DFT results

* interstitial C atom at the asymmetric Σ75 interface joining (3 -4 0) and (2 -11 10) faces of fcc Ir grains, 52.2° misorientation, rank 113 among 160 sites, lowest MLIP energy first, solute density 0.9 nm⁻²: DFT (r2SCAN) (remark: not checked against measurements) solute energy relative to that at its most favourable site in bulk Ir (negative values indicate a segregation tendency) -0.48 eV